## EtNH2 adsorbed on amorphous HfO2 with 6.7 OH per nm², 0.84 intact molecules per nm²
rev-vdW-DF2//r2SCAN+rVV10 results
remark: not checked against measurements; one small patch, and a learned potential made the glass
adsorption energy (negative if bound): -1.17 eV

## SiF₄ on an amorphous SiO₂ film surface with [OH] = 4.1 nm⁻², 0.69 intact molecules per nm²
HSE06-D3//r2SCAN+rVV10 results
remark: the same calculation in r2SCAN+rVV10 missed its lab check; one small patch, and a learned potential made the glass; the surface is metastable, as it has a lower form
adsorption energy (negative if bound): -0.49 eV

## HfI₄/α-Al₂O₃(0001) (clean surface), 0.73 intact molecules per nm²
r2SCAN+rVV10 results
remark: not checked against measurements; at best metastable, as a reacted form is lower in r2SCAN+rVV10
adsorption energy (negative if bound): -4.04 eV

## HI adsorbate on W(110)
RPBE//rev-vdW-DF2 results
remark: the same calculation in rev-vdW-DF2 missed its lab check
adsorption energy (negative if bound): -0.26 eV

## H2S adsorbed on Si(100)-(2×1), with one Cl on each dimer atom, coverage 0.85 per nm², intact
RPBE-D3//r2SCAN+rVV10 results
remark: not checked against measurements
adsorption energy (negative if bound): -0.16 eV

## SiH2I2 adsorbed on β-Si3N4(0001) with 6.0 F and 6.0 NH per nm², coverage 0.67 per nm², intact
HSE06-D3//r2SCAN+rVV10 results
remark: not checked against measurements
adsorption energy (negative if bound): -0.62 eV

## HI on the 0.25 ML hcp-O (2×2) precovered Ru(0001) surface, 0.99 intact molecules per nm²
r2SCAN+rVV10 results
remark: not checked against measurements; at best metastable, as a reacted form is lower in r2SCAN+rVV10
adsorption energy (negative if bound): -1.04 eV

## CH₃CCH adsorbate on Mo(111)
r2SCAN+rVV10//rev-vdW-DF2 results
remark: the same calculation in rev-vdW-DF2 missed its lab check
adsorption energy (negative if bound): -3.50 eV
formation energy (against CH4(g) and H2(g)): 1.81 eV

## SiFI₃/t-WSi₂(112) (Si-terminated)
r2SCAN+rVV10//rev-vdW-DF2 results
remark: the same calculation in rev-vdW-DF2 missed its lab check
adsorption energy (negative if bound): -0.77 eV
formation energy (against HF(g), SiH4(g), HI(g) and H2(g)): -4.09 eV

## AlMe2Cl adsorbed on fluorinated β-Ga2O3(010), with 2.9 terminal F and 8.7 bridging F per nm², 0.73 intact molecules per nm²
HSE06-D3//r2SCAN+rVV10 results
remark: not checked against measurements; counts from the monomer, though the vapour can be largely dimers; the surface is metastable, as it has a lower form; at best metastable, as a reacted form is lower in r2SCAN+rVV10
adsorption energy (negative if bound): -2.30 eV

## benzene adsorbed on Si0.5Ge0.5(100)-(2×1), with one H on each dimer atom, coverage 0.82 per nm², intact
RPBE-D3//r2SCAN+rVV10 results
remark: not checked against measurements; one random arrangement of the alloy
adsorption energy (negative if bound): -0.31 eV

## Al(CH₃)Cl₂ adsorbate on Rh(111)
rev-vdW-DF2 results
remark: this method missed its lab check
adsorption energy (negative if bound): -2.06 eV
formation energy (against Al(s), CH4(g), HCl(g) and H2(g)): -3.59 eV